Simulation summary

ωB97M-V//r2SCAN+rVV10 predicts that tetrakis(dimethylamido)hafnium adsorbed on a full inhibitor layer of pinacolborane (bound by HBpin + H* → BC6H12O2* + H2; 3.3 per nm²) on amorphous HfO$_2$ surface bearing 6.7 OH groups per nm² (1.19 nm² periodic slab model) (remark: not checked against measurements; one patch of a glass that a learned potential made) has a molecular adsorption energy (negative if bound) of -0.77 eV.